Calculated properties

Formula	Method	Remark	Log10 of the desorption rate constant in s⁻¹ (200 °C)	Log10 of the desorption rate constant in s⁻¹ (300 °C)	Log10 of the desorption rate constant in s⁻¹ (400 °C)
AlF2(CH3CH(CH2)CH3) adsorbed on Al-terminated D0₂₃-ZrAl3(110)	detailed balance with unit sticking on rev-vdW-DF2	this method missed its lab check on binding energies	-4.4	-0.5	2.2